{"compound": "amorphous In-Ga mixed oxide with a molar In-to-Ga ratio of 1:2", "system": "In atom (bonded to 5 O; to 6 O without the defect; 3.54 Å from the defect) at an O vacancy (charge 0; the missing O was bonded to 2 Ga; nearest metals Ga at 1.6 Å, Ga at 1.7 Å, Ga at 2.6 Å, In at 3.3 Å and In at 3.5 Å)", "method": "HSE06 on r²SCAN geometries", "remark": "such values missed their lab check, which had only other elements; a learned potential made the glass", "C_Q(¹¹⁵In) [MHz]": 300}
{"compound": "an N dangling bond (backed by two Si and one Al) with added H near the interface of Si3N4 on the polar faces of Al0.25Ga0.75N", "system": "1.1 Å into the amorphous Si3N4 from interface 1, the metal face, (0001), of Al0.25Ga0.75N against Si3N4", "method": "DFT-HSE06", "remark": "one site in one model; a lower structure may be missing; not checked against measurements", "Eb,H (positive if bound) w.r.t. interstitial H 5.7 Å into amorphous Si₃N₄ at EF = Al₀.₂₅Ga₀.₇₅N mid-gap [eV]": 1.23}
{"compound": "α-cristobalite SiO2(101) with 4.9 single silanols per nm²", "system": "band of the O-H stretch of hydrogen-bonded OH bonded to Si (the 2nd highest in wavenumber of 3 such; one mode per cell) at the reacting site after the step O-SiMe3* + Sn(NMe2)4 → O-Sn(NMe2)3* + SiMe3(NMe2) (earlier: SiMe3(NMe2) binds at O-H and loses NMe2 as HNMe2), 1.6 nm² cell", "method": "r²SCAN+rVV10", "remark": "the product may have lower forms", "average interatomic distance in the bonds that stretch [angstrom]": 0.989, "Cartesian interatomic force constant along the bond [eV/Å²]": 36.9, "H-bond length d(H···N) [angstrom]": 1.86}
{"compound": "fragmentation of surface-bound SiH₃SiH₂ into SiH₃ and SiH₂ adsorbates on Si-terminated Mo₃Si(110) after preadsorption of 4.4 × 10¹⁴ Cl atoms/cm²", "system": "lateral cell area: 1.35 nm²", "method": "rev-vdW-DF2", "breaking Si–Si bond length in the transition state [angstrom]": 3.29, "magnitude of the imaginary vibrational wavenumber at the saddle point, slab kept rigid [cm^-1]": 85, "q_Bader(ads) at the TS [e]": -0.26, "zero-point energy correction to the forward activation energy [eV]": -0.01}
{"compound": "cubic magnesium monoxide", "space_group": "Fm3̄m", "system": "Asᵢ center, -1 charge state, 1 × 10²⁰ defects per cm³, excluding phonon scattering by free carriers", "method": "HSE06 (partly with r²SCAN force constants) + T-matrix and Boltzmann transport", "remark": "the same calculation in r2SCAN missed its lab check on dopants that give free carriers; the defect's scattering is probably a little low", "phonon thermal conductivity degradation (T = 300 K) [%]": 47, "additional thermal resistivity at 300 K [m K/kW]": 16}
{"compound": "amorphous phase of In-Ga-Zn-O with 1:1:2 cation stoichiometry", "system": "Ga atom (neighbours O at 1.83, 1.84 and 1.84 Å; H at 1.63 Å; nearest metal Zn at 3.10 Å; 1.63 Å from the defect) at an O vacancy holding one H (charge +1; as H on metal; the missing O was bonded to 2 Ga and 1 Zn; nearest metals Ga at 1.8 Å, Zn at 2.2 Å, Ga at 2.9 Å, Zn at 3.1 Å and Zn at 3.2 Å)", "method": "r²SCAN ΔSCF", "remark": "not checked against measurements; a learned potential made the glass; includes a lasting rearrangement of the glass; without the cell's charged background, about 0.2 eV higher per unit of positive charge", "Ga 2p core-level binding energy shift relative to the Ga average in the defect-free film [eV]": 0.24}
{"compound": "InAlP₂ (P-4m2) with 6.25% of the P sites occupied by O (1.4×10²¹ cm⁻³)", "system": "atomically ordered alloy, neutral dopants on a regular lattice, r2SCAN cell of the dopant-free crystal, SOC off", "method": "HSE06 on r²SCAN geometries", "remark": "not checked against measurements", "energy of the electron valley a fraction 0.21 from Γ toward Z, referenced to the CBM, undoped host [eV]": 0.136, "variation with doping of Ec − E_CBM for the valley at 0.21 of the way from Γ to Z [eV]": 0.009, "R-valley energy referenced to the CBM in the undoped host [eV]": 0.327}
{"compound": "normal spinel magnesium aluminium oxide", "system": "Ag(Al) center", "method": "DFT-HSE06", "remark": "this charge state isn't settled", "closest silver–oxygen distance, charge state +2 [angstrom]": 1.96, "Ag displacement from the ideal lattice site, charge state +2 [angstrom]": 0.01, "closest silver–oxygen distance, charge state +1 [angstrom]": 1.98, "Ag displacement from the ideal lattice site, charge state +1 [angstrom]": 0.01, "closest silver–oxygen distance, charge state 0 [angstrom]": 2.10, "Ag displacement from the ideal lattice site, charge state 0 [angstrom]": 0.00}
{"compound": "the reactant complex of the gas-phase ligand exchange MoO2(CH3)Br + Al(CH3)3 → MoO2(CH3)2 + Al(CH3)2Br", "system": "singlet", "method": "PBE0-D3(BJ)//ωB97X-D3(BJ)", "remark": "not checked against measurements", "H_rel (298 K, separated reactants as zero) [kJ mol⁻¹]": -83.6}
{"compound": "amorphous phase of In-Ga-Zn-O with 3:1:1 cation stoichiometry", "system": "In atom (bonded to 6 O; 3.62 Å from the defect) at an O vacancy with one H 2.8 Å away (charge -1; as H on metal; the missing O was bonded to 3 In and 1 Ga; the metals nearest to the vacant site are Ga at 1.4 Å, In at 2.0 Å, In at 2.5 Å, In at 3.6 Å and Ga at 3.9 Å)", "method": "DFT-r2SCAN", "remark": "not checked against measurements; a learned potential made the glass; metals trap two of the electrons, and in HSE06 such forms are almost never as stable as charge +1; without the cell's charged background, about 0.2 eV higher per unit of positive charge; with the core hole its sign may differ", "initial-state In 1s core-level shift (CLS) from the mean In binding energy in the defect-free film [eV]": -0.02, "initial-state contribution to the In 1s binding energy shift, referenced to the same atom with no defect present [eV]": 0.24}
{"compound": "zinc-blende aluminium arsenide", "space_group": "F4̄3m", "system": "Cu(Al) center, charge -2, atom: As with 1 Cu at 2.39 Å and 3 Al at 2.41 Å, 2.4 Å from the defect", "method": "DFT-r2SCAN", "QTAIM atomic charge of As in the ground state [e]": -1.79, "Bader charge difference Δq of As (defective minus pristine crystal) [e]": 0.23}
{"compound": "monoclinic HfO2", "space_group": "P21/c", "system": "La on Hf's site next to interstitial H, charge 0, atom: Hf with 7 O at 2.05 to 2.18 Å, 2.7 Å from the defect", "method": "HSE06 ΔSCF on r²SCAN geometries", "remark": "such values missed their lab check, which had only other elements; the frozen core may make Hf's shifts 10 to 20% too large", "Hf 4f BE shift vs. pristine crystal [eV]": 0.20}
{"compound": "clean GaN(101̄0) surface", "system": "ordered monolayer of the carboxylic acid C7H6O2 (R-COOH → RCOO* + H*, R = phenyl, H* on a surface anion), 4.06 molecules/nm², 2 per cell", "method": "rev-vdW-DF2", "remark": "not checked against measurements", "energy change per molecule on reaction of the gas with the uncoated surface (negative if energy is released) [eV]": -3.41, "area-normalised energy of reaction between the uncoated substrate and the vapour (negative when exothermic) [eV/nm²]": -13.8}
{"compound": "alpha-aluminium oxide", "system": "Rh(Al) center, charge -1, spin 1/2, about C1 symmetry, nucleus: O with 3 Al at 1.82 to 1.99 Å and 1 Rh at 2.07 Å, 2.07 Å from the atom with the most spin", "method": "DD-PBE0 on HSE06 geometries", "a_iso(¹⁷O) [MHz]": -14.3, "anisotropic ¹⁷O hyperfine coupling constant b (A∥ = a + 2b) [MHz]": -2.48, "¹⁷O NQCC [MHz]": 2.73, "site spin magnetisation (Voronoi-cell integration) [electrons]": 0.009}
{"compound": "Si(CH₃)₃(NH₂) + NH₃ → Si(CH₃)₂(NH₂)₂ + CH₄ (gas-phase protonolysis)", "method": "ωB97X-D3(BJ)", "d(Si–N) of the new bond in the first product [angstrom]": 1.72, "Mayer bond order of the new Si-N bond in the first product": 1.18, "Si Hirshfeld charge (first product) [e]": 0.43, "newly formed H–C bond distance in product 2 [angstrom]": 1.10, "MBO of the newly formed H–C bond in product 2": 1.00}
{"compound": "polar orthorhombic (Pca21) Hf₀.₅Zr₀.₅O₂ with Sn on 6.25% of the cation sites", "system": "Hf₁₅Zr₁₅Sn₂O₆₄ SQS supercell, one configuration, matched to the polar phase's (111) plane at +2% biaxial strain, own lowest-energy orientation", "method": "HSE06 on r²SCAN+rVV10 geometries", "remark": "not checked against measurements", "highest occupied level relative to that of the polar Pca2_1 film, aligned at the anions [eV]": 0.00, "conduction band minimum relative to that of the polar Pca21 film (aligned at the anions) [eV]": 0.00}
{"compound": "layered hexagonal (held flat) GaN with Ca on 16.7% of the cation sites and Si on 16.7% of the cation sites", "system": "clamped to the wurtzite phase's (0001) plane at -2% biaxial strain, one quasi-random Ga32Ca8Si8N48 cell", "method": "DFT-r2SCAN", "remark": "not checked against measurements", "total energy difference with respect to the wurtzite-phase film [meV per formula unit]": 517.9}
{"compound": "an O vacancy with added H near the interface of Si4O5N2 on Si(001)", "system": "0.6 Å into the Si from interface 2", "method": "DFT-HSE06", "remark": "one site in one model", "total spin moment in charge state 0 [Bohr magnetons]": 1, "shortest interatomic distance from the H atom to a bonded neighbour, Si, charge state 0 [angstrom]": 1.471, "intrinsic atomic orbital charge, H atom, q = 0 [e]": -0.14, "largest atomic Hirshfeld spin population, on Si, charge state 0 [Bohr magnetons]": 0.46}
{"compound": "silicon vacancy close to the Si(001)/Si₂N₂O interface", "system": "9.0 Å into the Si from interface 2, at a site bonded to 4 Si", "method": "DFT-HSE06", "remark": "one site in one model; a nearby site is lower; a lower state of another sort isn't counted; a broken-symmetry spin state; this method missed its lab check", "E − Ev of Si for the vertical +1 → 0 transition [eV]": 0.40, "reorganisation energy released in charge state 0 after vertical charge transition from +1 [eV]": 0.30, "E − Ev of Si for the vertical 0 → +1 transition [eV]": -0.02, "reorganisation energy released in charge state +1 after vertical charge transition from 0 [eV]": 0.12, "ΔQ between the relaxed geometries of charge states +1 and 0 [amu^½ Å]": 4.7}
{"compound": "tetragonal titanium trialuminide", "space_group": "I4/mmm", "system": "S trapped at a vacancy of Ti, S with 3 Ti and 9 Al neighbors, one Al leaving its site to form the antisite Al_Ti, incl. vacancy formation, μ_S from S₂(g), μ_Ti from pure Ti", "method": "DFT-r2SCAN", "remark": "not checked against measurements", "solution energy without ZPE correction [eV]": 1.53, "ZPE-corrected solution energy [eV]": 1.55}
{"compound": "cubic Al₈SbAs₇", "space_group": "F4̄3m", "system": "Mn(Al) center, ordered alloy, 16e Wyckoff site, mixed As3Sb1 coordination shell, average bond length 2.49 Å", "method": "DD-RSH-CAM", "remark": "this method missed its lab check on levels", "emission bandwidth at 300 K for electron capture by a center of charge 0 [eV]": 0.22}
{"compound": "decomposition of MoOCl₄* to MoCl₄* + O* over silicon-terminated tetragonal MoSi₂(112) with preadsorbed iodine (5.6 atoms/nm²)", "system": "lateral cell area: 1.24 nm²", "method": "r²SCAN+rVV10//rev-vdW-DF2", "remark": "the same calculation in rev-vdW-DF2 missed its lab check on clean surfaces' barriers; the barrier may be too high, as the path starts above the reactants' lowest state; the surface itself rearranges; the layer rearranges into a higher form than its reference, and a lower one may exist; the search may have missed a lower arrangement of the layer; it binds differently on the clean surface; the clean surface's value is doubtful", "change in transition-state energy from the clean surface, with both energies relative to the gas [eV]": 3.02}
{"compound": "hydroxylated hexagonal La₂O₃(0001) with 10.0 × 10¹⁴ OH per cm²", "system": "band of the O-H stretch of OH bonded to three La (the lower in wavenumber of 2 such; one mode per cell) at the reacting site before the step O-H* + MoO2Cl2 → O-MoO2Cl* + HCl, A_cell = 1.2 nm²", "method": "DFT-PBEsol", "remark": "not checked against measurements; one of several forms of this termination", "infrared band strength per cell for out-of-plane polarisation [km/mol]": 5.5}
{"compound": "initially clean Mo(110) with 1.2 F atoms added per nm²", "system": "recoil ejection of MoF from the surface, whole MoF group kicked away from the surface along its normal, ligands shared with neighbours included, 10 Mo-Mo and 2 F-Mo surface bonds, Mo 1.48 Å below the topmost atom, 0.84 nm² slab cell at 0 K, single trajectory, 9.008 eV recoil", "method": "r²SCAN molecular dynamics", "maximum atomic displacement in the slab as the MoF clears the surface [angstrom]": 0.20}